rev-vdW-DF2 gives the band of the wag of CH2 bonded to C and N (mixed with the umbrella of CH3 bonded to C; 2 modes per cell) at the reacting site before the step O-H* + O-SiH2(NEt2)* → (O)2SiH2* + HNEt2 (earlier: SiH2(NEt2)2 binds at O-H and loses NEt2 as HNEt2) on amorphous InGaZnO4 slab bearing 6.9 OH per square nanometer of surface (1.2 nm² surface cell) (remark: such values missed their lab check in r2SCAN+rVV10; one small patch, and a learned potential made the glass) a harmonic wavenumber (intensity-weighted mean) of 1358 cm-1. r2SCAN ΔSCF on r2SCAN+rVV10 geometries gives an O atom (in C6H15O3Si; bonded to C and Si; one of 3 alike) of reacted Si(OEt)4 (split into C6H15FO3Si (with F from the slab, with no bond to the surface) and C2H5O (on Si)) on Si(100)-(2×1), with one F on each dimer atom (coverage 0.85 per nm²) (remark: its lab check passed, but had no case like this; other products may be lower) a core-level O 1s binding energy (from the vacuum level of the adsorbate-free surface, calibrated to one measured line) of 537.64 eV. DFT-r2SCAN predicts that an O atom (bonded to 2 Ga and 1 Zn; to 2 Ga and 2 Zn without the defect; 2.23 Å from the defect) at an O vacancy (charge +2; the missing O was bonded to 1 In and 2 Ga; nearest metals Ga at 2.4 Å, In at 2.5 Å, Ga at 3.4 Å, In at 3.4 Å and Ga at 3.4 Å) in a-InGaZnO (In:Ga:Zn = 2:3:1) (remark: not checked against measurements; a learned potential made the glass; includes a lasting rearrangement of the glass; without the cell's charged background, about 0.2 eV higher per unit of positive charge; with the core hole its sign may differ) has an initial-state O 1s binding-energy shift (relative to its element's mean in the defect-free film) of -0.07 eV and an initial-state O 1s binding-energy shift (relative to the same atom without the defect) of 0.19 eV. harmonic transition-state theory on optB88-vdW//rev-vdW-DF2 gives the loss of one H atom from adsorbed CCHCH2O to the Pt(111) surface, leaving CCHCHO* and H* (remark: the same calculation in rev-vdW-DF2 missed its lab check on barriers) a log10 of the forward rate constant in s⁻¹ (200 °C) of 8.9, a log10 of the forward rate constant in s⁻¹ (300 °C) of 9.6, a log10 of the forward rate constant in s⁻¹ (400 °C) of 10.1 and a log10 of the backward rate constant in s⁻¹ (300 °C, per site at unit coverages) of 3.4. HSE06 ΔSCF on r2SCAN+rVV10 geometries gives a Cl atom (in ClMoO2; bonded to Mo) of the adsorbed product of the step MoO2Cl2 → MoO2Cl* + Cl* on bare InAs (110) substrate (adsorbed at an areal density of 0.64/nm²) (remark: its lab check passed, but had no case like this; the product may have lower forms; less sure, as electrons probably drifted into a level that the hole pulls down) a core-level Cl 2p3/2 binding energy (from the vacuum level of the adsorbate-free surface, calibrated to one measured line) of 204.20 eV. DFT-r2SCAN gives an O atom (bonded to 3 In and 1 Zn; 3.77 Å from the defect) at an O vacancy holding one H (charge -1; as H on metal; the missing O was bonded to 2 In and 2 Zn; nearest metals Zn at 1.8 Å, Zn at 1.9 Å, In at 2.4 Å, In at 3.1 Å and Zn at 3.5 Å) in amorphous In-Ga-Zn oxide (In:Ga:Zn = 2:1:3) (remark: such values missed their lab check; a learned potential made the glass; the structure isn't a minimum in HSE06; it may ionize in a larger cell; metals trap two of the electrons, and in HSE06 such forms are almost never as stable as charge +1) a quadrupole coupling C_Q of ¹⁷O of 2.65 MHz and a field-gradient asymmetry η of 0.17. r2SCAN+rVV10 gives an F atom (bonded to 3 Ti of the surface; one of 2 alike) of reacted hexafluoroacetylacetone (enol) (split into C5HF4O2 (on Ti), 2 × F (on Ti) and H (on Ti)) on bare Ti(0001) (coverage 0.84 per nm²) (remark: other products may be lower) a shortest bond length F-Ti (to the surface) of 2.05 Å, a longest bond length F-Ti (to the surface) of 2.16 Å and a height above the adsorbate-free surface's top heavy atom of 1.2 Å. DFT-HSE06 gives Cd replacing Ge in Ge4Se3S in P-1 (at the 2i position of the ordered alloy, a site surrounded by 1 S and 2 Se atoms at 2.53 Å on average) (remark: a charge may not be stable; a further charge may be stable) a highest stable charge of 0.00 e and a lowest stable charge of -2 e. LAK with a full core hole on r2SCAN geometries gives an O atom (neighbours Ga at 2.03 Å (which has 5 O), In at 2.11 Å (6 O), In at 2.16 Å (6 O)) in amorphous In-Ga-Zn oxide (In:Ga:Zn = 10:1:1) (defect-free, quenched sample 6, rearranged to a lower form, 1 eV broadening, energy scale calibrated to ZnO's measured peak) (remark: such values missed their lab check; a learned potential made the glass) a peak energy of the O K-edge absorption (5th of 5 peaks) of 546.2 eV. PBEsol on HSE06 geometries gives Sr replacing Hf next to an O-site vacancy in monoclinic hafnia (charge -1, spin 1/2, on the O site with 3 Hf at a mean 2.08 Å, about C1 symmetry, nucleus: O with 4 Hf at 2.15 to 2.29 Å, 2.15 Å from the atom with the most spin) an isotropic ¹⁷O hyperfine coupling a of -25.0 MHz, an axial ¹⁷O hyperfine coupling b (A∥ = a + 2b) of -2.24 MHz, a quadrupole coupling eQVzz/h of ¹⁷O of -0.97 MHz and a net spin on the atom (in its Voronoi cell) of 0.019 electrons. DFT (LDA) gives the wurtzite polymorph of ZnO with S substituting for 4.17 of every 100 anions (Zn48O46S2 cell at zero stress, uniform ferroelectric switching through the h-BN-like structure) (remark: the same calculation in r2SCAN+rVV10 missed its lab check; real films switch at far lower fields) an intrinsic coercive field from the path's steepest slope (forward) of 22.4 MV/cm and an intrinsic coercive field from the path's steepest slope (backward) of 22.5 MV/cm. DFT-HSE06 predicts that W on Ge's site in alpha-quartz GeO2 in P3121 (remark: spin-orbit coupling matters here, and is left out; less sure for a partly filled d or f shell; the host's gap may be too narrow) has a transition level below conduction band (+2/+1) of 2.29 eV and a transition level below conduction band (+1/0) of 0.76 eV. B3LYP-D4/C-PCM gives the aqueous oxidation of the Si-Ge bond of SiF3-Ge(SiH3)3 (a cluster model of SiGe) by peracetic acid (3 further explicit waters, etchant at 1 mol/L, multistep oxidation) (remark: this method missed its lab check; ωB97M-V's barriers for Ge and SiGe are far above those from measured etch rates) a Gibbs energy rise at 25 °C (between the two points that set ωB97M-V's barrier) of 52.3 kJ/mol. r2SCAN+rVV10//rev-vdW-DF2 gives O3 adsorbed on Ru(0001) with a precoverage of 5.9 CH3 nm⁻² (supercell area of 1.02 nm²) (remark: the same calculation in rev-vdW-DF2 missed its lab check on clean surfaces; includes a transfer of charge that depends on the cell, and is probably overstated; an adsorbed state may be short-lived; only a state on top of the layer, and a chemisorbed one may have been missed; it may split as it lands) an adsorption energy (negative if bound) of -1.03 eV. RPBE-D3//r2SCAN+rVV10 predicts that WF6 adsorbed on hydroxylated MgO(111), with 13.1 bridging OH per nm² (non-dissociative adsorption, θ = 1.09 nm⁻²) (remark: not checked against measurements; at best metastable, as a reacted form is lower in r2SCAN+rVV10; a bond of the surface opens) has an adsorption energy (negative if bound) of -1.52 eV. DFT-r2SCAN gives an O atom (bonded to 4 Zn; 3.03 Å from the defect) at interstitial H (charge +1; as a hydroxyl; nearest metals Zn at 2.4 Å, Zn at 2.4 Å, Zn at 2.5 Å, Zn at 2.5 Å and Zn at 2.7 Å) in amorphous oxide of Ga and Zn in the atomic ratio 1:5 (remark: not checked against measurements; a learned potential made the glass; without the cell's charged background, about 0.2 eV higher per unit of positive charge; with the core hole its sign may differ) an initial-state O 1s binding-energy shift (relative to its element's mean in the defect-free film) of 0.08 eV and an initial-state O 1s binding-energy shift (relative to the same atom without the defect) of 0.12 eV.